Simulation summary

LAK on r2SCAN geometries run on amorphous InGaZnO₄ (a-InGaZnO₄), Zn atom (bonded to 5 O; 2.60 Å from the defect) at interstitial H (charge +1; as a hydroxyl; nearest metals Ga at 2.3 Å, Ga at 2.4 Å, Zn at 2.6 Å, Zn at 2.6 Å and Ga at 2.9 Å) (remark: such values missed their lab check; a learned potential made the glass) finished: quadrupole coupling C_Q of ⁶⁷Zn = -29.9 MHz
LDA run on Na-Ga co-doped wurtzite ZnO with 4.17% Na and 4.17% Ga on the cation sites, zero external stress, random alloy modelled by one Zn₄₄Na₂Ga₂O₄₈ SQS (remark: not checked against measurements) finished: electromechanical coupling kt² = 7.8 %
RPBE-D3//r2SCAN+rVV10 run on atomic H adsorbed on Ge(111), with one H on each top Ge atom, coverage 0.80 per nm², reacted: H2 (with H from the surface, unbound) (remark: not checked against measurements; other products may be lower) finished: reactive adsorption energy from the gas (negative if exothermic) = -1.63 eV
transition-state theory on HSE06-D3(BJ)//r2SCAN+rVV10 run on NH₂/NH-terminated amorphous Si₃N₄ (4.3 NH₂/nm², 4.3 NH/nm²), reaction N-H* + Mo(NtBu)2(NMe2)2 → N-Mo(NtBu)2(NMe2)* + HNMe2 (Mo(NtBu)2(NMe2)2 = bis(tert-butylimido)bis(dimethylamido)molybdenum) at a full inhibitor layer of butanal (bound by butanal → C4H8O*; 0.9 per nm²), 1.16 nm² surface unit cell, gas-phase pressure of 10 Pa (remark: not checked against measurements; crowded by its periodic images; its edge-sharing tetrahedra may be unusually reactive; one patch of a glass that a learned potential made; the slab has a lower form; with estimated vibrations) finished: log10 of the net rate per site in s⁻¹, ignoring competing reactions (150 °C) = 1.5, log10 of the net rate per site in s⁻¹, ignoring competing reactions (250 °C) = 0.4, log10 of the net rate per site in s⁻¹, ignoring competing reactions (350 °C) = -0.4
r2SCAN-D4/SMD//B3LYP-D4 run on the aqueous cleavage of the Si-N bond of Si(NH2)3-N(SiH3)2 (a cluster model of silicon nitride) by HF, 3 further explicit waters, etchant at 1 mol/L, associative path (remark: this method missed its lab check; probably overstates the barrier, as another protonated group would leave first; ωB97M-V's Si-N barriers are far below those from measured etch rates) finished: Gibbs energy barrier at 25 °C (largest rise from the reactants or any minimum reached first, even off the path) = 66.2 kJ/mol, log10 of the Eyring rate per bond in s⁻¹ (25 °C, 1 mol/L of etchant) = 1.2
CCSD(T)//ωB97X-D3(BJ) run on gas-phase EI fragmentation NiPr₂ + e⁻ → [(CH₃)₂CHNC(CH₃)₂]⁺ + H + 2e⁻, parent molecule: diisopropylaminyl radical (remark: not checked against measurements) finished: thermochemical threshold energy at 0 K = 9.41 eV
PBEsol on HSE06 geometries run on α-Al₂O₃, substitutional carbon impurity at the aluminum site paired with an interstitial hydrogen atom, charge +1, spin 1/2, about C1 symmetry, nucleus: O with 4 Al at 1.84 to 1.97 Å, 2.55 Å from the atom with the most spin (remark: this charge is never the stable one) finished: isotropic ¹⁷O hyperfine coupling a = -8.13 MHz, axial ¹⁷O hyperfine coupling b (A∥ = a + 2b) = -3.25 MHz, quadrupole coupling eQVzz/h of ¹⁷O = 2.35 MHz, net spin on the atom (in its Voronoi cell) = 0.022 electrons
ωB97M-V//r2SCAN+rVV10 run on acetic acid adsorbed on amorphous SiO2 with 4.1 Si-CH3 per nm², coverage 0.69 per nm², reacted: C3H7O2 (with CH3 from the surface, on Si) (remark: not checked against measurements; one small patch, and a learned potential made the glass; other products may be lower) finished: reactive adsorption energy from the gas (negative if exothermic) = -1.17 eV
r²SCAN run on amorphous In-Ga-Zn oxide (In:Ga:Zn = 1:3:6), O atom (bonded to 2 In, 1 Ga and 1 Zn; 2.98 Å from the defect) at an O vacancy (charge 0; the missing O was bonded to 1 In, 2 Ga and 1 Zn; nearest metals Ga at 1.6 Å, Ga at 1.7 Å, Zn at 1.8 Å, In at 2.8 Å and Ga at 3.2 Å) (remark: not checked against measurements; a learned potential made the glass; with the core hole its sign may differ) finished: initial-state O 1s binding-energy shift (relative to its element's mean in the defect-free film) = 0.69 eV, initial-state O 1s binding-energy shift (relative to the same atom without the defect) = 0.02 eV
harmonic transition-state theory on optB88-vdW//rev-vdW-DF2 run on reaction of adsorbed hfac with adsorbed NH₃ to give adsorbed Hhfac and adsorbed NH₂ on Ir(111), Hhfac: hexafluoroacetylacetone (enol), hfac: hexafluoroacetylacetonate (remark: the same calculation in rev-vdW-DF2 missed its lab check on barriers; a lower minimum lies just before the saddle) finished: log10 of the forward rate constant in s⁻¹ (200 °C, per site at unit coverages) = 4.6, log10 of the forward rate constant in s⁻¹ (300 °C, per site at unit coverages) = 5.9, log10 of the forward rate constant in s⁻¹ (400 °C, per site at unit coverages) = 6.8
GGA-PBEsol run on cubic W in No. 229, interstitial H at the 1/2⟨111⟩ 71° mixed dislocation, b = 1/2⟨111⟩, line direction ⟨111⟩, slip plane (110), defect spacing of 8.2 Å along the line finished: distance from H to its nearest atom (at the core) = 1.94 Å, Löwdin charge of H (at the core) = -0.14 e, distance of its best site from the core's centre = 2.2 Å, excess Voronoi volume of its best site in the clean core = 9.0 %
LDA run on Pca2₁ HfO₂ with 6.25% Al on cation sites and 3.12% F on anion sites, at zero stress, single quasirandom Hf₃₀Al₂O₆₂F₂ supercell without domain walls, tensor axes: 1 long axis, 3 along P (P = 0 in fluorite) (remark: not checked against measurements) finished: piezoelectric constant e33 = -1.66 C/m², piezoelectric constant e31 = -1.83 C/m², piezoelectric constant e32 = -1.34 C/m², piezoelectric constant e15 = -0.70 C/m², piezoelectric constant e24 = 0.58 C/m²
GGA-PBEsol run on wurtzite Al₀.₈₃Sc₀.₁₇N containing 8.33 at.% gallium relative to total cations, zero stress, one Al₃₆Sc₈Ga₄N₄₈ special quasirandom structure (SQS), single-domain (remark: the same calculation in r2SCAN+rVV10 missed its lab check) finished: piezoelectric constant d33 = 11.2 pm/V, piezoelectric constant d31 = -4.4 pm/V, piezoelectric constant d15 = -3.2 pm/V, piezoelectric constant d33,f of a clamped film (along c) = 7.23 pm/V
r2SCAN+rVV10 run on wurtzite GaN containing 58.3 at.% scandium relative to total cations, zero external stress, random alloy modelled by one Sc₂₈Ga₂₀N₄₈ SQS (remark: not checked against measurements) finished: electromechanical coupling kt² = 43.8 %
RPBE//r2SCAN+rVV10 run on clean (100)-oriented TiN surface, reaction Hf(NEtMe)4 → Hf(NEtMe)3* + NEtMe* (Hf(NEtMe)4 = tetrakis(ethylmethylamido)hafnium), 1.16 nm² supercell (remark: not checked against measurements) finished: reaction energy (from the separated reactants to the adsorbed products) = 1.57 eV
B3LYP-D4/C-PCM run on third transition state in the aqueous cleavage of the Si-N bond of Si(NH2)3-N(SiH3)2 (a cluster model of silicon nitride) by acetic acid, 3 further explicit waters, etchant at 1 mol/L, associative path; at this point: Si-O forms finished: Si-N distance (bond to the leaving group) = 1.780 Å, magnitude of the imaginary frequency = 89 cm-1, Si-O distance (forming bond) = 2.491 Å, angle between the forming bond and the bond to the leaving group = 173 degrees